Calculated properties

PBEsol ΔSCF on r²SCAN+rVV10 geometries run on OH-terminated m-ZrO₂(1̄11) (4.5 bridging OH nm⁻²), surface Zr atom (bonded to 6 O and H; 1.8 Å below the adsorbate-free surface's top heavy atom) beside intact adsorbed SiH2(NEt2)2, coverage 0.75 per nm² (remark: its lab check passed, but had no case like this; a bond of the surface opens; less sure for a transition metal in a compound) finished: core-level Zr 3d5/2 binding-energy shift (relative to the substrate's own line) = 0.08 eV